{"compound": "rhombohedral LaAlO3", "space_group": "R-3c", "system": "Ru migration by the interstitial mechanism, path: the lowest for long-range travel, charge +1", "method": "r2SCAN", "remark": "rough, as the host's stress is far from linear; a rival form or path lies close; the supercell may bias an open shell's anisotropy; an unconfirmed saddle; depends on the cell's size; a doubtful electronic state; not checked against measurements", "activation energy for migration under hydrostatic strain, volume change -1.5% [eV]": 2.515, "activation energy for migration under hydrostatic strain, volume change +1.5% [eV]": 2.336}
{"compound": "B1 MgO", "system": "Au interstitial migration, path: the lowest for long-range travel, charge +1", "method": "r2SCAN", "remark": "not checked against measurements", "activation energy for migration under hydrostatic strain, volume change -1.5% [eV]": 0.421, "activation energy for migration under hydrostatic strain, volume change +1.5% [eV]": 0.408, "migration energy at -2% biaxial strain in the (001) plane for the most favorable orientation [eV]": 0.449, "migration energy at +2% biaxial strain in the (001) plane for the most favorable orientation [eV]": 0.636, "diffusion barrier for the most favourable orientation under uniaxial [110] loading, strain -1% [eV]": 0.409, "diffusion barrier for the most favourable orientation under uniaxial [110] loading, strain +1% [eV]": 0.520}
{"compound": "zinc-blende InP", "space_group": "F-43m", "system": "Au interstitial migration, path: the lowest for long-range travel, charge +1", "method": "r2SCAN", "remark": "a rival form or path lies close; this method missed its lab check", "activation energy for migration under hydrostatic strain, volume change -1.5% [eV]": 0.656, "activation energy for migration under hydrostatic strain, volume change +1.5% [eV]": 0.681, "migration energy at -2% biaxial strain in the (001) plane for the most favorable orientation [eV]": 0.611, "migration energy at +2% biaxial strain in the (001) plane for the most favorable orientation [eV]": 0.627, "diffusion barrier for the most favourable orientation under uniaxial [110] loading, strain -1% [eV]": 0.650, "diffusion barrier for the most favourable orientation under uniaxial [110] loading, strain +1% [eV]": 0.648}
{"compound": "BN", "space_group": "F-43m", "system": "Al interstitial migration, path: the lowest for long-range travel, charge +3", "method": "r2SCAN", "remark": "not checked against measurements", "activation energy for migration under hydrostatic strain, volume change -1.5% [eV]": 2.685, "activation energy for migration under hydrostatic strain, volume change +1.5% [eV]": 2.579, "migration energy at -2% biaxial strain in the (001) plane for the most favorable orientation [eV]": 2.727, "migration energy at +2% biaxial strain in the (001) plane for the most favorable orientation [eV]": 2.508, "diffusion barrier for the most favourable orientation under uniaxial [110] loading, strain -1% [eV]": 2.554, "diffusion barrier for the most favourable orientation under uniaxial [110] loading, strain +1% [eV]": 2.497}
{"compound": "bixbyite In2O3", "system": "migration of the Sc_In–V_In pair, path: the lowest for long-range travel, charge -3", "method": "r2SCAN", "remark": "a rival form or path lies close; not checked against measurements", "activation energy for migration under hydrostatic strain, volume change -1.5% [eV]": 2.287, "activation energy for migration under hydrostatic strain, volume change +1.5% [eV]": 2.227, "migration energy at -2% biaxial strain in the (001) plane for the most favorable orientation [eV]": 2.065, "migration energy at +2% biaxial strain in the (001) plane for the most favorable orientation [eV]": 2.074, "diffusion barrier for the most favourable orientation under uniaxial [110] loading, strain -1% [eV]": 2.237, "diffusion barrier for the most favourable orientation under uniaxial [110] loading, strain +1% [eV]": 2.253}
{"compound": "alpha-Al2O3", "system": "Au interstitial migration, path: the lowest for long-range travel, charge +1", "method": "r2SCAN", "remark": "not checked against measurements", "activation energy for migration under hydrostatic strain, volume change -1.5% [eV]": 1.239, "activation energy for migration under hydrostatic strain, volume change +1.5% [eV]": 1.244, "hopping barrier for (001) biaxial strain of -2% [eV]": 1.235, "hopping barrier for (001) biaxial strain of +2% [eV]": 1.133, "diffusion barrier for the most favourable orientation under uniaxial [100] loading, strain -1% [eV]": 1.146, "diffusion barrier for the most favourable orientation under uniaxial [100] loading, strain +1% [eV]": 1.184}
{"compound": "Ni", "space_group": "Fm-3m", "system": "Au migration by the vacancy mechanism, path: the lowest for long-range travel, on Ni's site, paired with a vacancy of Ni", "method": "RPBE", "remark": "this method missed its lab check", "activation energy for migration under hydrostatic strain, volume change -1.5% [eV]": 1.125, "activation energy for migration under hydrostatic strain, volume change +1.5% [eV]": 1.060, "migration energy at -2% biaxial strain in the (111) plane for the most favorable orientation [eV]": 1.136, "migration energy at +2% biaxial strain in the (111) plane for the most favorable orientation [eV]": 1.032, "diffusion barrier for the most favourable orientation under uniaxial [100] loading, strain -1% [eV]": 1.060, "diffusion barrier for the most favourable orientation under uniaxial [100] loading, strain +1% [eV]": 1.028}
{"compound": "face-centered cubic Ag", "system": "migration of the Al_Ag–V_Ag pair, path: the lowest for long-range travel", "method": "PBEsol", "remark": "a rival form or path lies close; this method missed its lab check", "activation energy for migration under hydrostatic strain, volume change -1.5% [eV]": 0.623, "activation energy for migration under hydrostatic strain, volume change +1.5% [eV]": 0.572, "migration energy at -2% biaxial strain in the (111) plane for the most favorable orientation [eV]": 0.595, "migration energy at +2% biaxial strain in the (111) plane for the most favorable orientation [eV]": 0.532, "diffusion barrier for the most favourable orientation under uniaxial [100] loading, strain -1% [eV]": 0.580, "diffusion barrier for the most favourable orientation under uniaxial [100] loading, strain +1% [eV]": 0.549}
{"compound": "C-type Sc2O3", "system": "Co interstitial migration, path: the lowest for long-range travel, charge +1", "method": "r2SCAN", "remark": "a rival form or path lies close; the supercell may bias an open shell's anisotropy; not checked against measurements", "activation energy for migration under hydrostatic strain, volume change -1.5% [eV]": 1.581, "activation energy for migration under hydrostatic strain, volume change +1.5% [eV]": 1.439, "migration energy at -2% biaxial strain in the (001) plane for the most favorable orientation [eV]": 1.519, "migration energy at +2% biaxial strain in the (001) plane for the most favorable orientation [eV]": 1.296, "diffusion barrier for the most favourable orientation under uniaxial [110] loading, strain -1% [eV]": 1.453, "diffusion barrier for the most favourable orientation under uniaxial [110] loading, strain +1% [eV]": 1.453}
{"compound": "HfSiO4", "space_group": "I41/amd", "system": "Al migration by the interstitial mechanism, path: the lowest for long-range travel, charge +1", "method": "r2SCAN", "remark": "a rival form or path lies close; not checked against measurements", "activation energy for migration under hydrostatic strain, volume change -1.5% [eV]": 1.738, "activation energy for migration under hydrostatic strain, volume change +1.5% [eV]": 1.808, "hopping barrier for (001) biaxial strain of -2% [eV]": 1.774, "hopping barrier for (001) biaxial strain of +2% [eV]": 1.768, "diffusion barrier for the most favourable orientation under uniaxial [100] loading, strain -1% [eV]": 1.770, "diffusion barrier for the most favourable orientation under uniaxial [100] loading, strain +1% [eV]": 1.768}
{"compound": "cubic diamond (C)", "system": "migration of the Sb_C–V_C pair, path: the lowest for long-range travel, charge -1", "method": "r2SCAN", "remark": "depends on the cell's size; a rival form or path lies close; this method missed its lab check", "activation energy for migration under hydrostatic strain, volume change -1.5% [eV]": 10.321, "activation energy for migration under hydrostatic strain, volume change +1.5% [eV]": 9.813, "migration energy at -2% biaxial strain in the (001) plane for the most favorable orientation [eV]": 9.831, "migration energy at +2% biaxial strain in the (001) plane for the most favorable orientation [eV]": 9.070, "diffusion barrier for the most favourable orientation under uniaxial [110] loading, strain -1% [eV]": 9.892, "diffusion barrier for the most favourable orientation under uniaxial [110] loading, strain +1% [eV]": 9.995}
{"compound": "anatase TiO2", "space_group": "I41/amd", "system": "Ca migration by the interstitial mechanism, path: the lowest for long-range travel, charge +2", "method": "r2SCAN", "remark": "a rival form or path lies close; not checked against measurements", "activation energy for migration under hydrostatic strain, volume change -1.5% [eV]": 0.849, "activation energy for migration under hydrostatic strain, volume change +1.5% [eV]": 0.723, "diffusion barrier for the most favourable orientation under uniaxial [100] loading, strain -1% [eV]": 0.785, "diffusion barrier for the most favourable orientation under uniaxial [100] loading, strain +1% [eV]": 0.761}